First-principles data

H/Si(100)-(2×1) (two H per dimer, one on each atom), one impact of a neutral 15 eV Ar atom, incident at 0° to the surface normal, trajectory 1.92 Å and 0.14 Å from two Si atoms at depths of 1.2 Å and 2.5 Å below the top respectively, 0 K slab by r2SCAN molecular dynamics (remark: not checked against measurements; one trajectory, not a mean) => kinetic energy retained by the reflected argon 0.70 eV, percentage of initial kinetic energy retained by the reflected argon 4.7 %, outgoing angle of the reflected argon atom with respect to the surface normal 14 degrees, angle between the incident and final velocities of the scattered Ar 166 degrees